Computed values

Task: estimate the hybrid DFT (HSE06) result for Si on Hf's site next to Sr on Hf's site in monoclinic HfO2 (P21/c) (charge -1, spin 1/2, about C1 symmetry, nucleus: O with 1 O at 2.08 Å and 3 Hf at 2.10 to 2.16 Å, with the most spin) (remark: this charge is never the stable one).
Answer: isotropic ¹⁷O hyperfine coupling a -79.7 MHz, axial ¹⁷O hyperfine coupling b (A∥ = a + 2b) -83.2 MHz, quadrupole coupling eQVzz/h of ¹⁷O -6.91 MHz, field-gradient asymmetry η 0.21, net spin on the atom (in its Voronoi cell) 0.503 electrons and net s spin on the atom (in its PAW sphere) 0.013 electrons

Q: What does hybrid DFT (HSE06) give for the La–F complex (LaAl–FO) in alpha-aluminium oxide (R$\bar{3}$c) (charge 0, spin 1/2, about C1 symmetry, nucleus: O with 4 Al at 1.86 to 1.98 Å, 1.9 Å from the atom with the most spin) (remark: this charge is never the stable one)?
A: The isotropic ¹⁷O hyperfine coupling a is -60.0 MHz, the axial ¹⁷O hyperfine coupling b (A∥ = a + 2b) is -4.28 MHz, the quadrupole coupling eQVzz/h of ¹⁷O is 2.25 MHz, the field-gradient asymmetry η is 0.31, the net spin on the atom (in its Voronoi cell) is 0.037 electrons and the net s spin on the atom (in its PAW sphere) is 0.006 electrons.